{"compound": "monoclinic ZrO2", "space_group": "P21/c, #14", "system": "pair made of zirconium-site hafnium and zirconium-site magnesium, charge -1, spin 1/2, about C1 symmetry, nucleus: O with 1 Hf at 2.05 Å and 2 Zr at 2.08 to 2.21 Å, 2.68 Å from the atom with the most spin", "method": "r2SCAN on HSE06 geometries", "remark": "this charge is never the stable one; the sign means little, as η is near 1", "¹⁷O quadrupolar coupling constant C_Q [MHz]": -1.48}
{"compound": "rutile (TiO2)", "system": "pair made of titanium-site magnesium and titanium-site magnesium, charge -1, spin 1/2, about C1 symmetry, nucleus: O with 1 O at 1.32 Å, 2 Mg at 2.03 to 2.25 Å and 1 Ti at 2.56 Å, 1.32 Å from the atom with the most spin", "method": "DD-PBE0 on HSE06 geometries", "remark": "this charge is never the stable one; the sign means little, as η is near 1", "¹⁷O quadrupolar coupling constant C_Q [MHz]": 15.6}
{"compound": "MgO", "space_group": "Fm-3m", "system": "Ga on Mg's site next to a vacancy of Mg, charge +2, spin 3/2, about C2v symmetry, nucleus: O with 6 Mg at 2.08 to 2.14 Å, 2.95 Å from the atom with the most spin, mean of 4 alike", "method": "r2SCAN on HSE06 geometries", "¹⁷O quadrupolar coupling constant C_Q [MHz]": -0.56, "integrated spin magnetization in the atom's Voronoi volume [electrons]": 0.031}
{"compound": "ordered Hf0.5Zr0.5O2", "space_group": "Pc, #7", "system": "hafnium-site tungsten, polar orthorhombic phase, Hf and Zr in alternate (001) planes, charge +1, spin 1/2, about C1 symmetry, nucleus: O with 1 W at 1.93 Å, 1 Hf at 2.23 Å and 1 Zr at 2.24 Å, 1.93 Å from the atom with the most spin", "method": "r2SCAN on HSE06 geometries", "¹⁷O quadrupolar coupling constant C_Q [MHz]": 3.85, "integrated spin magnetization in the atom's Voronoi volume [electrons]": 0.061}